First-principles data

SrRuFeO6 [P-31c], -4.5% (0001) biaxial strain, out-of-plane dimension fixed; CHGNet 0.3.0 (machine-learned potential); total energy per atom referenced to zero strain: 31.82 meV/atom; mean in-plane stress σ_∥ (positive = tensile): -10.27 GPa